Computed values

HfSn3O8 (I-42m), on the lattice of HfZr3O8 | PBEsol | mean distance to the nearest neighbour 2.027 Å | mean distance from the Sn site to its 4 nearest neighbours 2.029 Å